DFT results

H₂_ads → 2 H_ads on Mo(110) (N(CH₃)₂ precoverage = 4.5 nm⁻²), 1.12 nm² cell by harmonic transition-state theory on RPBE//rev-vdW-DF2 (remark: it may split as it lands; the layer rearranges into a higher form than its reference, and a lower one may exist; no saddle, as the path falls straight to the products) => log10 of the forward rate constant in s⁻¹ at 200 °C 7.9, log10 of the forward rate constant in s⁻¹ at 300 °C 8.2, log10 of the forward rate constant in s⁻¹ at 400 °C 8.5
reaction Pt(MeCp)* → Pt(cyclo[C(CH2)CHCHCHCH])* + H* on Si-terminated PtSi(011) (axes b < a < c) by harmonic transition-state theory on optB88-vdW//rev-vdW-DF2 (remark: the same calculation in rev-vdW-DF2 missed its lab check on barriers) => log10 of the forward rate constant in s⁻¹ at 200 °C 7.2, log10 of the forward rate constant in s⁻¹ at 300 °C 8.1, log10 of the forward rate constant in s⁻¹ at 400 °C 8.8, log10 kb (s⁻¹ per site, unit coverages) at 300 °C 0.7
bond cleavage in HCO* yielding CO* and H* on the Mo/N-terminated (001) facet of β-phase Mo₂N by harmonic transition-state theory on r²SCAN+rVV10//rev-vdW-DF2 (remark: the same calculation in rev-vdW-DF2 missed its lab check on barriers) => log10 of the forward rate constant in s⁻¹ at 200 °C 10.7, log10 of the forward rate constant in s⁻¹ at 300 °C 11.2, log10 of the forward rate constant in s⁻¹ at 400 °C 11.5, log10 kb (s⁻¹ per site, unit coverages) at 300 °C 8.5
elementary step Al(CH₃CH(CH₂)CH₃)3* + TiF₄* → Al(CH₃CH(CH₂)CH₃)3F* + TiF₃* over Al₃Ti(110) with Al termination by harmonic transition-state theory on rev-vdW-DF2 (remark: this method missed its lab check on barriers; the saddle is only one stage's, and another may be higher; DFT didn't follow the whole path) => log10(kf/s⁻¹) at 200 °C, per site at unit coverages -1.2, log10(kf/s⁻¹) at 300 °C, per site at unit coverages 1.4, log10(kf/s⁻¹) at 400 °C, per site at unit coverages 3.2, log10 kb (s⁻¹ per site, unit coverages) at 300 °C 3.1
reaction SiClN(CH3)2* → SiN(CH3)2* + Cl* on Si-terminated ZrSi2(021) (axes c < a < b) by harmonic transition-state theory on rev-vdW-DF2 (remark: this method missed its lab check on barriers; the barrier may be too low, as DFT didn't follow the whole path) => log10 of the forward rate constant in s⁻¹ at 200 °C 12.0, log10 of the forward rate constant in s⁻¹ at 300 °C 12.4, log10 of the forward rate constant in s⁻¹ at 400 °C 12.6, log10 kb (s⁻¹ per site, unit coverages) at 300 °C 3.7
RhCl(CO)₂(a) → Rh(CO)₂(a) + Cl(a) on the Rh(111) surface with a preadsorbed boron density of 23.8 atoms/nm², 1.01 nm² cell by harmonic transition-state theory on optB88-vdW//rev-vdW-DF2 (remark: the same calculation in rev-vdW-DF2 missed its lab check on clean surfaces' barriers; the surface itself rearranges; an adsorbed state may be short-lived; it may split as it lands; the layer has a lower arrangement that the search missed; the barrier may be too high, as the path starts above the reactants' lowest state; the saddle has no imaginary mode on a rigid slab; the layer rearranges into a lower form than its reference; may be too fast, as any rise to the separated fragments isn't counted) => log10 of the forward rate constant in s⁻¹ at 200 °C 9.7, log10 of the forward rate constant in s⁻¹ at 300 °C 10.2, log10 of the forward rate constant in s⁻¹ at 400 °C 10.5
CCCCC* → CCCC* + C* step on the tetragonal MoSi₂(112) surface with Si termination by harmonic transition-state theory on optB88-vdW//rev-vdW-DF2 (remark: the same calculation in rev-vdW-DF2 missed its lab check on barriers; the surface itself rearranges) => log10 of the forward rate constant in s⁻¹ at 200 °C -5.6, log10 of the forward rate constant in s⁻¹ at 300 °C -2.2, log10 of the forward rate constant in s⁻¹ at 400 °C 0.2, log10 kb (s⁻¹ per site, unit coverages) at 300 °C 5.1
loss of one Cl atom from adsorbed Al(CH₃)₂BrCl to the surface, forming Al(CH₃)₂Br* and Cl*, on Al-terminated Al₃Ta(110) by harmonic transition-state theory on RPBE//rev-vdW-DF2 (remark: an earlier saddle may be higher) => log10 of the forward rate constant in s⁻¹ at 200 °C 5.1, log10 of the forward rate constant in s⁻¹ at 300 °C 6.4, log10 of the forward rate constant in s⁻¹ at 400 °C 7.4, log10 kb (s⁻¹ per site, unit coverages) at 300 °C 6.9
the reaction NH3* + F* → NH2* + HF* on Si-terminated NiSi2(111) by harmonic transition-state theory on rev-vdW-DF2 (remark: this method missed its lab check on barriers; no saddle was found on the path) => log10(kf/s⁻¹) at 200 °C, per site at unit coverages 1.5, log10(kf/s⁻¹) at 300 °C, per site at unit coverages 3.9, log10(kf/s⁻¹) at 400 °C, per site at unit coverages 5.7
*CH₄ → *CH₃ + *H on the Al/Sc-terminated Al₃Sc(111) facet by harmonic transition-state theory on r²SCAN+rVV10//rev-vdW-DF2 (remark: the same calculation in rev-vdW-DF2 missed its lab check on barriers) => log10 of the forward rate constant in s⁻¹ at 200 °C -1.9, log10 of the forward rate constant in s⁻¹ at 300 °C 0.4, log10 of the forward rate constant in s⁻¹ at 400 °C 2.1, log10 kb (s⁻¹ per site, unit coverages) at 300 °C 1.5, log10 γ at 300 °C, γ = reaction probability per gas-surface collision -11.1
the reaction Ir(C2H5)(CO)3* + H* → Ir(CO)3* + C2H6* on Al/Ir-terminated IrAl(110) by harmonic transition-state theory on r²SCAN+rVV10//rev-vdW-DF2 (remark: the same calculation in rev-vdW-DF2 missed its lab check on barriers) => log10(kf/s⁻¹) at 200 °C, per site at unit coverages 0.5, log10(kf/s⁻¹) at 300 °C, per site at unit coverages 2.6, log10(kf/s⁻¹) at 400 °C, per site at unit coverages 4.1, log10 kb (s⁻¹ per site, unit coverages) at 300 °C 2.5
dissociation step *W(CH₃)₆ → *W(CH₃)₅ + *CH₃ on the (110) facet of W by harmonic transition-state theory on r²SCAN+rVV10//rev-vdW-DF2 (remark: the same calculation in rev-vdW-DF2 missed its lab check on barriers) => log10 of the forward rate constant in s⁻¹ at 200 °C 12.0, log10 of the forward rate constant in s⁻¹ at 300 °C 12.0, log10 of the forward rate constant in s⁻¹ at 400 °C 11.9, log10 kb (s⁻¹ per site, unit coverages) at 300 °C -27.8, log10 γ at 300 °C, γ = reaction probability per gas-surface collision 0.0
the reaction Ir(MeCp)(cod)* → Ir(cod)* + (MeCp)* on Ir(111), cod: 1,5-cyclooctadiene by harmonic transition-state theory on optB88-vdW//rev-vdW-DF2 (remark: the same calculation in rev-vdW-DF2 missed its lab check on barriers; the saddle is mainly another motion than the bond's breaking) => log10 of the forward rate constant in s⁻¹ at 200 °C 4.8, log10 of the forward rate constant in s⁻¹ at 300 °C 6.3, log10 of the forward rate constant in s⁻¹ at 400 °C 7.4, log10 kb (s⁻¹ per site, unit coverages) at 300 °C -16.6, log10 γ at 300 °C, γ = reaction probability per gas-surface collision -0.1
cyclo[C(O)CH₂CHCHCHCHCH₂CH]* + O* → cyclo[C(O)CH₂CHCHCHCHCHCH]* + OH* on Cu(111) by harmonic transition-state theory on r²SCAN+rVV10//rev-vdW-DF2 (remark: the same calculation in rev-vdW-DF2 missed its lab check on barriers) => log10(kf/s⁻¹) at 200 °C, per site at unit coverages 8.7, log10(kf/s⁻¹) at 300 °C, per site at unit coverages 9.4, log10(kf/s⁻¹) at 400 °C, per site at unit coverages 9.9, log10 kb (s⁻¹ per site, unit coverages) at 300 °C 3.6
reaction Ru(Me-amd)2(CO)2* → Ru(CH3NC(CH3)NCH2)(Me-amd)(CO)2* + H* on Ru(0001) precovered with 5.0 O per nm², 1.59 nm² cell, Me-amd: N,N'-dimethylacetamidinate by harmonic transition-state theory on r²SCAN+rVV10//rev-vdW-DF2 (remark: the same calculation in rev-vdW-DF2 missed its lab check on clean surfaces' barriers; may be too fast, as any rise to the separated fragments isn't counted) => log10 of the forward rate constant in s⁻¹ at 200 °C 6.6, log10 of the forward rate constant in s⁻¹ at 300 °C 7.8, log10 of the forward rate constant in s⁻¹ at 400 °C 8.6, log10 of the reactive sticking coefficient at 300 °C, neglecting site blocking by the layer 0.0
the reaction SiHBr3* → SiBr3* + H* on Si-terminated C49-TiSi2(021) (axes a < c < b) by harmonic transition-state theory on RPBE//rev-vdW-DF2 (remark: the reactant is unbound in this method, so this means little) => log10 of the forward rate constant in s⁻¹ at 200 °C 8.4, log10 of the forward rate constant in s⁻¹ at 300 °C 9.1, log10 of the forward rate constant in s⁻¹ at 400 °C 9.6
cleavage of CHCHCHC(C)CH* into CHCHCH* and CHCC* on δ-Ni₂Si(100) terminated by Ni (axis convention b < a < c) by harmonic transition-state theory on r²SCAN+rVV10//rev-vdW-DF2 (remark: the same calculation in rev-vdW-DF2 missed its lab check on barriers) => log10 of the forward rate constant in s⁻¹ at 200 °C -1.1, log10 of the forward rate constant in s⁻¹ at 300 °C 1.5, log10 of the forward rate constant in s⁻¹ at 400 °C 3.3, log10 kb (s⁻¹ per site, unit coverages) at 300 °C 0.8
reaction Rh(acac)* → Rh* + acac* on Al/Rh-terminated RhAl(110), acac: acetylacetonate by harmonic transition-state theory on rev-vdW-DF2 (remark: this method missed its lab check on barriers; an earlier saddle may be higher) => log10 of the forward rate constant in s⁻¹ at 200 °C 2.1, log10 of the forward rate constant in s⁻¹ at 300 °C 4.2, log10 of the forward rate constant in s⁻¹ at 400 °C 5.6, log10 kb (s⁻¹ per site, unit coverages) at 300 °C 7.1
the reaction Hf(HN(CH3)2)(N(CH3)2)2(NH)* → Hf(N(CH3)2)2(NH)* + HN(CH3)2* on Hf/N-terminated HfN(100) by harmonic transition-state theory on optB88-vdW//rev-vdW-DF2 (remark: the same calculation in rev-vdW-DF2 missed its lab check on barriers; the program warned about an electronic state) => log10 of the forward rate constant in s⁻¹ at 200 °C 1.3, log10 of the forward rate constant in s⁻¹ at 300 °C 3.4, log10 of the forward rate constant in s⁻¹ at 400 °C 4.8, log10 kb (s⁻¹ per site, unit coverages) at 300 °C 3.5
*NH₂N → *NHN + *H on the N/Ti-terminated TiN(100) facet by harmonic transition-state theory on RPBE//rev-vdW-DF2 => log10 of the forward rate constant in s⁻¹ at 200 °C 2.7, log10 of the forward rate constant in s⁻¹ at 300 °C 4.4, log10 of the forward rate constant in s⁻¹ at 400 °C 5.7, log10 kb (s⁻¹ per site, unit coverages) at 300 °C 5.2
the reaction Cu(acac)* → Cu* + acac* on Al-terminated θ-CuAl2(001), acac: acetylacetonate by harmonic transition-state theory on RPBE//rev-vdW-DF2 (remark: the surface itself rearranges; the saddle has no imaginary mode on a rigid slab) => log10 of the forward rate constant in s⁻¹ at 200 °C 10.5, log10 of the forward rate constant in s⁻¹ at 300 °C 10.9, log10 of the forward rate constant in s⁻¹ at 400 °C 11.2, log10 kb (s⁻¹ per site, unit coverages) at 300 °C 8.9
*CH₃C(CH₂)OH → *CH₃C(CH)OH + *H on the Co/Si-terminated CoSi₂(110) facet by harmonic transition-state theory on r²SCAN+rVV10//rev-vdW-DF2 (remark: the same calculation in rev-vdW-DF2 missed its lab check on barriers) => log10 of the forward rate constant in s⁻¹ at 200 °C 6.0, log10 of the forward rate constant in s⁻¹ at 300 °C 7.5, log10 of the forward rate constant in s⁻¹ at 400 °C 8.5, log10 kb (s⁻¹ per site, unit coverages) at 300 °C 6.0, log10 γ at 300 °C, γ = reaction probability per gas-surface collision 0.0
the reaction SiH3F* → SiH3* + F* on Si-terminated NbSi2(10-12) by harmonic transition-state theory on r²SCAN+rVV10//rev-vdW-DF2 (remark: the same calculation in rev-vdW-DF2 missed its lab check on barriers) => log10 of the forward rate constant in s⁻¹ at 200 °C 6.5, log10 of the forward rate constant in s⁻¹ at 300 °C 7.6, log10 of the forward rate constant in s⁻¹ at 400 °C 8.3, log10 kb (s⁻¹ per site, unit coverages) at 300 °C 6.2, log10 γ at 300 °C, γ = reaction probability per gas-surface collision -0.2
step Ti(CH₃)Br₃* + H* → TiBr₃* + CH₄* on the Al-terminated γ-TiAl(110) surface by harmonic transition-state theory on optB88-vdW//rev-vdW-DF2 (remark: the same calculation in rev-vdW-DF2 missed its lab check on barriers; a much lower path may exist) => log10(kf/s⁻¹) at 200 °C, per site at unit coverages -2.1, log10(kf/s⁻¹) at 300 °C, per site at unit coverages 0.7, log10(kf/s⁻¹) at 400 °C, per site at unit coverages 2.6, log10 kb (s⁻¹ per site, unit coverages) at 300 °C -0.8
loss of one H atom from adsorbed COOH to the surface, forming CO₂* and H*, on Si-terminated TaSi₂(10-12) by harmonic transition-state theory on RPBE//rev-vdW-DF2 => log10 of the forward rate constant in s⁻¹ at 200 °C 6.7, log10 of the forward rate constant in s⁻¹ at 300 °C 7.8, log10 of the forward rate constant in s⁻¹ at 400 °C 8.6
*AlClF₂ → *AlClF + *F on the Al/Co-terminated CoAl(110) facet by harmonic transition-state theory on optB88-vdW//rev-vdW-DF2 (remark: the same calculation in rev-vdW-DF2 missed its lab check on barriers) => log10 of the forward rate constant in s⁻¹ at 200 °C 5.3, log10 of the forward rate constant in s⁻¹ at 300 °C 6.6, log10 of the forward rate constant in s⁻¹ at 400 °C 7.5, log10 kb (s⁻¹ per site, unit coverages) at 300 °C 11.4, log10 γ at 300 °C, γ = reaction probability per gas-surface collision 0.0